{"formula": "TiH₂(101) (I4/mmm)/LuMg(100) (Pm-3m) interface", "xc": "r2SCAN+rVV10", "work per unit area to separate the interface into two free surfaces [J/m^2]": 2.10, "shortest distance across the interface [angstrom]": 2.18, "work function of the film minus that of the substrate [eV]": 0.959}
{"formula": "In(101) (I4/mmm)/SrCuAs(0001) (P6₃/mmc) interface", "xc": "r2SCAN+rVV10 with HSE06 band edges", "remark": "this method failed a lab check: a barrier's change between two metals on one substrate", "electron injection barrier [eV]": 0.660, "hole injection barrier [eV]": -0.135}
{"formula": "HfSe₃/PbBi₂Te₄ heterobilayer", "xc": "HSE06 with r2SCAN's spin-orbit shift", "calculated bandgap of the top layer [eV]": 1.05}
{"formula": "Fm-3m K2Se(111) on Pm-3m SrTiO3(100)", "xc": "r2SCAN+rVV10", "work per unit area to separate the interface into two free surfaces [J/m^2]": 0.435, "shortest distance across the interface [angstrom]": 2.73, "interface dipole [eV]": -1.64}
{"formula": "In(101)/CeO₂(110) (fluorite structure) interface", "xc": "r2SCAN+rVV10 with HSE06 band edges", "electron injection barrier [eV]": 0.882}
{"formula": "Bi(0001) on LiNbO3(11−20) (lithium niobate structure)", "xc": "r2SCAN+rVV10", "interfacial distance [angstrom]": 2.45}
{"formula": "PrMg(110) (Pm-3m)/SrTiO₃(110) (Pm-3m) interface, coincidence cell 3", "xc": "r2SCAN+rVV10", "shortest distance across the interface [angstrom]": 2.03, "interface dipole [eV]": -0.448}
{"formula": "Pnma HfSi(210) on 4H SiC(11-20)", "xc": "r2SCAN+rVV10", "remark": "this method failed a lab check: work of separation", "work per unit area to separate the interface into two free surfaces [J/m^2]": 2.94}
{"formula": "V₃Sn(111) (Pm-3n)/RbNdO₂(0001) (R-3m) interface", "xc": "r2SCAN+rVV10", "remark": "this method failed a lab check: work of separation", "work per unit area to separate the interface into two free surfaces [J/m^2]": 0.349}
{"formula": "InNbO₄(010) (P2/c)/Ta₂O₅(111) (C2/c) interface", "xc": "r2SCAN+rVV10", "work per unit area to separate the interface into two free surfaces [J/m^2]": 1.08, "shortest distance across the interface [angstrom]": 2.07, "interface dipole [eV]": -0.263}
{"formula": "ZnO(10-10) (P6₃mc)/Ca₂ZnN₂(001) (I4/mmm) interface, coincidence cell 2", "xc": "r2SCAN+rVV10", "work per unit area to separate the interface into two free surfaces [J/m^2]": 1.35, "shortest distance across the interface [angstrom]": 2.01, "interface dipole [eV]": 1.99}
{"formula": "AlGaAs (Al content 81.25%)–AlAsP (P content 81.25%) heterointerface, (001) orientation, at the in-plane lattice constant of GaAs", "xc": "HSE06 + spin-orbit coupling", "barrier height for electrons going from the first layer to the second layer [eV]": -0.489, "barrier height for holes going from the first layer to the second layer [eV]": 0.376, "calculated bandgap of the first layer [eV]": 1.97, "calculated bandgap of the second layer [eV]": 1.85}
{"formula": "R-3 La4Ti3O12(10-14) on F-43m GaAs(100)", "xc": "r2SCAN+rVV10 with HSE06 band edges", "barrier height for holes going from the film to the substrate [eV]": -3.69, "barrier height for electrons going from the substrate to the film [eV]": -0.497}
{"formula": "P4/mmm FeNi(101) on Fm-3m Mg2Sn(111)", "xc": "r2SCAN+rVV10", "shortest distance across the interface [angstrom]": 2.41, "interface dipole [eV]": 1.95}
{"formula": "YPt₃(100) (Pm-3m)/Ba₃In₂O₆(001) (I4/mmm) interface", "xc": "r2SCAN+rVV10", "shortest distance across the interface [angstrom]": 2.15, "interface dipole [eV]": 1.31}
{"formula": "Imma BaAg2(011) on Pm-3m Pd3Sn(111)", "xc": "r2SCAN+rVV10", "work per unit area to separate the interface into two free surfaces [J/m^2]": 1.76, "shortest distance across the interface [angstrom]": 2.72, "work function of the film minus that of the substrate [eV]": -2.43}